r2SCAN meta-GGA run on cubic rubidium calcium fluoride finished: electron density-of-states effective mass = 0.51 m₀, m*_DOS,h = 17.36 m₀, smallest splitting between the lowest and next conduction bands near the conduction band minimum = 2.17 eV, electron effective mass in the lightest direction = 0.52 m₀, maximum directional electron effective mass = 0.52 m₀, magnitude of the exchange splitting of the conduction band edge = 0.00 eV
r2SCAN+rVV10 run on rhombohedral Ca2AsBr [R-3m] finished: net magnetic moment μ = 0.0 μ_B/atom
strained cells' levels (r2SCAN, without spin-orbit coupling) run on tetragonal copper(I) sulfide finished: deformation potential constant E_1 for electrons = 5.8 eV
r2SCAN meta-GGA run on cubic terbium monosulfide [Pm-3m] finished: bandwidth of hyperbolic dispersion = 0.00 eV, CIELAB chroma = 13, lightness L* = 53, a* value = 3, CIE 1976 colour parameter b* = 13, minimum plasma energy over polarizations = 5.06 eV
Boltzmann equation in r2SCAN+rVV10 run on monoclinic ZrIn2Se3 [P2_1/m] finished: average phonon linewidth-to-frequency ratio at 300 K from the Boltzmann transport equation with r2SCAN = 9.21 %
r2SCAN+U run on tetragonal TaTiO4 [I4_1md] finished: bulk elastic modulus = 225 GPa
GGA-PBEsol run on tetragonal Co5SiB2 [I4/mcm] finished: theoretical density = 7.91 g/cm³, ΔE vs. competing phases = 37 meV/atom, DOS at the Fermi level = 0.95 per eV per atom
HSE06 hybrid DFT run on NbTe4Br [P-1] finished: ΔE_f = -0.5 eV atom⁻¹
r2SCAN+rVV10 run on kesterite ZnAg2GeS4 [I-4] finished: κ_lat along the a axis at 300 K from the phonon Boltzmann equation in r2SCAN = 0.72 W/m·K, lattice thermal conductivity along the b axis at 300 K (BTE, r2SCAN) = 0.72 W/m·K, lattice thermal conductivity κ_L in the c direction at 300 K from the phonon BTE with the r2SCAN functional = 0.57 W/m·K, κ-weighted median phonon MFP (r2SCAN, BTE, 300 K) = 3.9 nm, average LTC at 300 K excluding isotope scattering, from r2SCAN Boltzmann transport calculations = 0.67 W/m·K, r2SCAN BTE 4ph share of heat-carrying phonon scattering at T = 300 K = 36.2 %
HSE06+D3 run on rhombohedral SnPbTeSe [R3m] finished: computed lowest direct bandgap = 0.34 eV, theoretical density = 7.61 g/cm³, ΔE vs. competing phases = 29 meV/atom
HSE06 hybrid DFT run on SrNb6O16 [Amm2] finished: net magnetic moment μ = 0.0 μ_B/atom
r2SCAN meta-GGA run on tetragonal ZnCu2Ni(100) surface [P4/mmm], NM calculation finished: γ_surf = 1.9 J m-2